Computed values

We ran PBEsol on tetragonal CaCoMnGe2 [#119] (+1.5% biaxial strain in the (001) plane) and found that its theoretical band gap Eg is 0.0 eV.
When TaNbPt2 [C2/m] is calculated with PBEsol, the volume is 16 Å3/atom.
We ran r2SCAN-L on tetragonal Pb4CdS3Se2 [#107] and found that its E_form is -0.7 eV per atom.
We ran HSE06 on HgAl2 [Fm-3m] and found that its E_form is 0.1 eV per atom.
We ran HSE06 on orthorhombic ordered Rb0.75K0.25I [#65] (-1% biaxial strain in the (001) plane) and found that its theoretical smallest direct gap is 4.852 eV.
We ran r2SCAN+SOC on tetragonal Hf2Ge [#140] (+4.5% uniaxial strain along [100]) (remark: doubtful) and found that its density of states N(E) averaged over approximately EF ± 0.2 eV is 0.309 states/eV per atom.
When trigonal MgCd5Se4Te2 [#157] (on the lattice of MgZn5Se4Te2) is calculated with TASK, the theoretical band gap Eg is 2.5 eV.
We ran r2SCAN+SOC on Cd4ZnS3Se2 [R3m] and found that its hole conductivity effective mass (directional harmonic mean) is 0.377 m_0.
We ran vdW-DF-cx+U on Sr2WMoO8 [I-4] and found that its hole conductivity effective mass (directional harmonic mean) is 2.495 m_0.
We ran HSE06 on tetragonal ScGeSb [#129] and found that its E_form is -0.5 eV per atom.
When MgGa2PbN4 [Pmm2] is calculated with r2SCAN, the effective mass of electrons is 0.09 m_0.
When trigonal Ta2V3CN4 [#156] is calculated with MACE-MPA-0 (machine-learned potential), the K0 is 310 GPa.